aqueous-phase [Ce(CHO2)(H2O)7]2+ (dodecahedral, doublet, ligand bound by 1 carboxyl O; ligand, in any protonation state: formate) was studied in ωB97M-V/SMD//B3LYP-D4 with no outer waters, where its Wiberg bond order from Ce to the ligand's carboxyl O equals 0.45, its lowest Wiberg bond order from Ce to water equals 0.28 and its highest Wiberg bond order from Ce to water equals 0.34.